DFT results

| compound | symmetry | method | result |
|---|---|---|---|
| rhombohedral ScTi3N4 | No. 166 | r2SCAN | magnetic moment 0.0 μB per atom |
| Hg16Cd15AuO16Se16 | P1 | r2SCAN | density 8.00 g/cm³; energy above competing phases 155 meV/atom; cohesive energy 2.35 eV/atom |
| orthorhombic SrCd3O4 | No. 65 | r2SCAN | volume 14 Å³ per atom |
| tetragonal Ba2NbS4 | No. 139 | r2SCAN | bulk modulus 65 GPa |